formula & case & theory & mean Ce–F bond distance [Å] & ⟨r(Ce–OH2)⟩ [Å] & number of solute–H···OH₂ hydrogen bonds to the outer waters & no. of H-bonds accepted from outer H₂O \\
\hline
[CeF3(H2O)5]⁺ dissolved in water & CN 8 dodecahedron, mult. = 1 & B3LYP-D4/C-PCM with 12 explicit outer waters & 2.136 & 2.542 & 10 & 4 \\